subsurface P interstitial at the Si-terminated NbSi2(10-12) surface, 1.0 P atoms/nm², most stable site up to 2.15 Å deep by r2SCAN+rVV10 on rescaled rev-vdW-DF2 geometries (remark: the same calculation in rev-vdW-DF2 missed its lab check on pure metals; a host atom moved far off its site; metastable, as a structure with a displaced host atom lies over 1 eV lower) => P absorption energy E_abs referenced to gas-phase PH3 − 3/2 H2 (negative values are exothermic) 2.39 eV, energy difference ΔE with respect to P at the surface adsorption site 3.81 eV
subsurface interstitial Cl under the Al-terminated NiAl(100) surface, 1.5 Cl atoms/nm², most stable site 2.15 to 4.3 Å deep by BEEF-vdW on rescaled rev-vdW-DF2 geometries (remark: the same calculation in rev-vdW-DF2 missed its lab check on pure metals; the clean slab may be magnetic; a host atom moved far off its site; metastable, as a structure with a displaced host atom lies over 1 eV lower) => Cl absorption energy relative to gas-phase HCl − ½ H2 (negative = exothermic) 5.50 eV
subsurface interstitial H under the Ru(10-11) surface, 1.5 H atoms/nm², most stable site 2.15 to 4.3 Å deep by RPBE on rescaled rev-vdW-DF2 geometries => dissociative absorption energy of gaseous H2 per H atom (negative for exothermic uptake) 0.42 eV
subsurface P interstitial at the Al-terminated Al3Ti(110) surface, 1.4 P atoms/nm², most stable site 2.15 to 5 Å deep by RPBE on rescaled rev-vdW-DF2 geometries (remark: the same calculation in rev-vdW-DF2 missed its lab check on pure metals; metastable, as a structure with a displaced host atom lies over 1 eV lower) => P absorption energy E_abs referenced to gas-phase PH3 − 3/2 H2 (negative values are exothermic) 1.47 eV, energy difference ΔE with respect to P at the surface adsorption site 2.16 eV
subsurface interstitial S under the Si/Ti-terminated Ti5Si3(0001) surface, 2.1 S atoms/nm², most stable site 2.15 to 4.3 Å deep by BEEF-vdW on rescaled rev-vdW-DF2 geometries (remark: the same calculation in rev-vdW-DF2 missed its lab check on pure metals) => absorption energy E_abs (S from gaseous H2S minus H2, negative values exothermic) -2.73 eV, energy difference ΔE with respect to S at the surface adsorption site 0.27 eV